DFT results

When an O vacancy near the o-HfO2(100)/a-SiO2 interface (d = 0.3 Å from interface 1, in the o-HfO2 region) is calculated with r2SCAN (remark: one site in one model; includes a wider rearrangement of the stack; the same calculation in HSE06 missed its lab check), the defect charge transition energy (+2/0) above the valence band edge of orthorhombic HfO2 is 3.01 eV.
When an O vacancy near the interface of orthorhombic HfO2(100) on amorphous Al2O3 (0.1 Å into the amorphous Al2O3 from interface 2, at a site bonded to 2 Al + 2 Hf) is calculated with HSE06 (remark: one site in one model; a metastable level; a lower structure may be missing; this method missed its lab check), the defect charge transition energy (+2/+1) above the valence band edge of orthorhombic HfO2 is 4.40 eV, the thermodynamic (+2/+1) charge-state transition level below the CB minimum of orthorhombic-phase HfO2 is 1.63 eV, the thermodynamic transition level ε(+2/+1) relative to the valence band maximum of amorphous Al2O3 is 3.91 eV and the separation between the amorphous Al2O3 conduction-band edge and the +2/+1 trap level, E_C − E_t is 1.53 eV.